Simulation summary

Calculations on ilmenite CdO3Sn with BLYP yield a formation enthalpy of -1.50 eV per atom.
Calculations on NbO6PbSrZr (P2/m) with revTPSS (remark: doubtful: it includes the strain energy of another functional's geometry) yield a mixing energy relative to Sr2ZrNbO6 and Pb2ZrNbO6 in the P4/m structure of 1.368 meV/atom.
With HSE06@PBE, we obtain for Al2InN3(11-20) (P3m1) (4.9 Å thick) a calculated energy band gap of 1.83 eV.
With DFT-PBEsol, we obtain for the (001) surface of CuAuSn (I4/mmm) (19.4 Å film) an electron work function of 4.54 eV.
With DFT (LDA), we obtain for a neutral Al-on-As antisite (Al_As) (site 5 of 6) in AlAs6Ga5 (P3m1) (supercell of 36 atoms) (remark: doubtful: the moment doesn't fit the electron count, so bands are partly filled on this k-mesh) a net spin magnetization integrated over the cell of 0.875 μB and a maximum local spin moment of 0.213 μB.
Calculations on a 2D sheet of ordered Sb2Se1.5Te1.5 (Cm) (3 layers thick) with r²SCAN+D3(BJ) (remark: doubtful) yield an E_vac − E_CBM of 4.29 eV.
With SCAN, we obtain for a (110) film of Mg2Si (about 11 Å thick) a calculated energy band gap of 0.52 eV.
With PBE+D3(BJ), we obtain for W-site vanadium in 2H-Se2W (P63/mmc) (doped with 12.5% vanadium and biaxially strained by -0.5% in the (0001) plane) (remark: doubtful: the moment doesn't fit the electron count, so bands are partly filled on this k-mesh) a net spin magnetization integrated over the cell of 0.648 μB and a maximum local spin moment of 0.261 μB.
With SCAN, we obtain for BaSi (Cmcm) (remark: doubtful) a Fermi velocity averaged over the Fermi surface of 2.768 10⁵ m/s.
Calculations on Co2PdPt (Pmmm) with r²SCAN+rVV10 yield a N(E) within ~0.2 eV of E_F of 0.806 states/eV per atom, a Fermi velocity averaged over the Fermi surface of 3.822 10⁵ m/s, a spin polarization near the Fermi level of -61.78 % and a maximum local spin moment of 2.210 μB.
Calculations on FeSe(10-10) (P63/mmc) (12.9 Å thick) with DFT (LDA) yield a calculated energy band gap of 0.00 eV.
Calculations on a neutral K vacancy (V_K) in Cd4KP3 (R-3m) (-3% biaxial (0001) strain, 32-atom supercell, elemental reference states) with DFT-PBE (remark: doubtful: it includes the strain energy of another functional's geometry) yield a formation energy of 1.64 eV.
Calculations on a neutral Al vacancy (V_Al) (next to 3 As and 1 P) in ordered AlP0.5As0.5 (R3m) (supercell of 28 atoms) with DFT-r2SCAN (remark: doubtful: the moment doesn't fit the electron count, so bands are partly filled on this k-mesh) yield a net spin magnetization integrated over the cell of 2.869 μB and a maximum local spin moment of 0.244 μB.
With DFT-PBE, we obtain for a neutral Hf vacancy in rock-salt HfN (Fm-3m) (32-atom cell) an average outward displacement of the defect's nearest neighbors of 0.056 Å and a maximum host-atom displacement of 0.056 Å.
Calculations on a neutral C-on-Si antisite (C_Si) (site 5 of 7) in ordered Sn0.125Si0.875C (Pm) (supercell of 32 atoms) with DFT-r2SCAN yield a calculated widest band gap in the vicinity of the Fermi level of 1.611 eV and a calculated highest occupied to lowest unoccupied eigenvalue gap of 1.611 eV.
With PBE0, we obtain for Mg-site Cu (Cu_Mg) in MgO3Si (P-1) (1/6 substitution) (remark: doubtful) a calculated widest band gap in the vicinity of the Fermi level of 5.112 eV. In experiments on undoped MgO3Si (enstatite, Pbca), the band gap is 8.8 eV (300 K, normal-incidence specular reflectance).
Calculations on O-site N (N_O) (site 5 of 5) in Ag2Nb4O11 (R3c) (1/22 substitution) with r²SCAN+rVV10 yield a net spin magnetization integrated over the cell of 1 μB and a maximum local spin moment of 0.326 μB.
Calculations on the (001) surface of Cu2S (P43212) (5.2 Å film) with PET-OMAD-S (machine-learned potential) yield a surface energy per unit area of 0.58 J/m2.
Calculations on Si substituting for As (site 1 of 6) in GaAlAs2 (P3m1) (1 in 18) with DFT-r2SCAN yield an a of 3.994 Å, a c of 19.85 Å, an average of the 4 shortest interatomic distances from the doping site of 2.429 Å and a relative change in volume per atom of 0.087 %.
Calculations on Hf-site Zr (Zr_Hf) in GeHfO4 (I41/a) (1/4 substitution) with DFT-PBE yield an a of 4.894 Å, a c of 10.62 Å, an average of the 8 shortest interatomic distances from the doping site of 2.220 Å and a relative change in volume per atom of 0.475 %.
Calculations on a neutral Sr vacancy in SrTiO3 (R3m) (35-atom cell) with DFT-PBE yield a maximum local spin moment of 0.129 μB.
Calculations on Hf3SSe7Zr (Cm) with HSE06@PBE yield a calculated lowest direct band-gap energy E_dir of 1.051 eV.
With DFT-PBEsol, we obtain for ordered NbAs0.5P0.5 (Pc) an atomic volume of 16.3 A^3/atom.
Calculations on the (11-20) surface of Al2Ni (P-3m1) (5.6 Å film) with DFT-PBEsol yield a mean NN distance of 2.361 Å, a separation of the film's two opposite outermost atomic planes of 4.343 Å and a shortest interatomic contact of 2.316 Å.